{"formula": "orthorhombic Y-Fe-Sn compound YFeSn3", "sg": "Cmmm", "xc": "r²SCAN", "theoretical band gap with spin-orbit coupling [eV]": 0.00}
{"formula": "monoclinic KReBr6 (potassium rhenium bromide)", "sg": "C2/c", "xc": "r2SCAN+rVV10", "theoretical band gap with spin-orbit coupling [eV]": 0.00}
{"formula": "orthorhombic Y-Sc-Au compound YScAu", "sg": "Pnma", "xc": "r²SCAN", "theoretical band gap with spin-orbit coupling [eV]": 0.00}
{"formula": "tetragonal Sr-Pd-Pt-Sn compound SrPdPtSn2", "sg": "I-4m2", "xc": "r²SCAN", "theoretical band gap with spin-orbit coupling [eV]": 0.00}